PBE+D3(BJ) predicts that TaZrS4 (P2/m) has a mean distance from the Zr site to its 6 nearest neighbours of 2.546 Å. LDA predicts that ordered Ba0.5Ca0.5ZrO3 (Pm, no. 6) has a mean distance from the Zr site to its 6 nearest neighbours of 2.075 Å. PBE+D3(BJ) predicts that ZrSSe (P2_1/m, no. 11) has a mean distance from the Zr site to its 6 nearest neighbours of 2.622 Å. PBE predicts that Zr3SiO8 (P2/m, no. 10) has a mean distance from the Zr site to its 6 nearest neighbours of 2.104 Å. PBE gives ZrSi2O6 (C2/c) a mean distance from the Zr site to its 6 nearest neighbours of 2.128 Å. r²SCAN gives ZrSi3O8 (C2/m, no. 12) a mean distance from the Zr site to its 6 nearest neighbours of 2.057 Å. PBEsol predicts that Ca2ZrPtO6 (C2/m, no. 12) has a mean distance from the Zr site to its 6 nearest neighbours of 2.097 Å. rev-vdW-DF2 gives ZrPtSe4 (P2_1/m, no. 11) a mean distance from the Zr site to its 6 nearest neighbours of 2.695 Å. r²SCAN gives ZrNb2N3 (C2/m, no. 12) a mean distance from the Zr site to its 6 nearest neighbours of 2.235 Å. PBEsol gives ordered Hf0.5Zr0.5Se2 (Pc, no. 7) a mean distance from the Zr site to its 6 nearest neighbours of 2.716 Å. PBE+D3(BJ) gives ordered ZrSe1.5S0.5 (Cm, no. 8) a mean distance from the Zr site to its 6 nearest neighbours of 2.654 Å. PBE gives ZrMoS5 (Pm, no. 6) a mean distance from the Zr site to its 6 nearest neighbours of 2.560 Å. PBEsol gives Sr2ZrRuO6 (C2/m, no. 12) a mean distance from the Zr site to its 6 nearest neighbours of 2.065 Å. PBEsol gives Zr2WTiO8 (Pm, no. 6) a mean distance from the Zr site to its 6 nearest neighbours of 2.084 Å. rev-vdW-DF2 gives Zr3S2Se2Te2 (C2/m, no. 12) a mean distance from the Zr site to its 6 nearest neighbours of 2.724 Å. PBEsol gives ZrTiN2 (C2) a mean distance from the Zr site to its 6 nearest neighbours of 2.228 Å.